First-principles data

Formula & Symmetry & Functional & Remark & Theoretical E_gap [eV] & experimental value \\
\hline
Ti3Ni4As4 & I-42m, no. 121 & HSE06 & - & 1.11 & - \\
C20H16F8I4O4 & P-1, no. 2 & HSE06 & - & 4.72 & - \\
Rb6O(AsO4)Cl & F-43m & r²SCAN+rVV10 & - & 1.91 & - \\
RbHgV2Br8 & C2/m & r²SCAN+U+rVV10 & - & 0.07 & - \\
C5H3NO3S & Pna21 & HSE06 & - & 3.15 & - \\
In3NpF7 & Cm, no. 8 & HSE06 & - & 2.63 & - \\
Sc11Zn4In9 & Cmmm, no. 65 & r2SCAN & - & 0.00 & - \\
Nd3FeGaS7 & P63 & HSE06 & 4f levels left out & 2.53 & - \\
Rb2Sb4O11 & C2/m, no. 12 & HSE06 & - & 3.86 & - \\
MnPtHfO6 & P4_2nm, no. 102 & r²SCAN+U & - & 0.90 & - \\
Hf2Pt2GaSb & I-42d, no. 122 & r2SCAN & - & 1.11 & - \\
Al7Te10 & R32, no. 155 & HSE06 & - & 2.12 & - \\
SrLaS2F & P4/nmm, no. 129 & r2SCAN & - & 0.70 & - \\
Ba4BiPBr2 & P2/m, no. 10 & HSE06 & - & 1.22 & - \\
BiScO3 & P2_1/c, no. 14 & r2SCAN & - & 3.17 & - \\
monoclinic Li3CrF6 & - & HSE06 & - & 5.85 & - \\
LaCeSbBr2 & P3m1 & HSE06 & - & 0.00 & - \\
Sr5FeMo4O15 & P1, no. 1 & HSE06 & - & 1.14 & - \\
InSn & P2_1/m, no. 11 & r2SCAN & - & 0.00 & InSn (phase not stated): band gap 0 eV (a metal, no gap) \\
Li2ReH9 & Cm & HSE06 & - & 5.76 & - \\
C14H10AgN5O3S2 & P2/c, no. 13 & HSE06 & - & 2.86 & - \\
LaRhAl & Pnma, no. 62 & r2SCAN & - & 0.00 & - \\
PbMnO3 & P2/c, no. 13 & HSE06 & - & 0.09 & - \\
MgTi2O4 & P1, no. 1 & HSE06 & - & 2.07 & - \\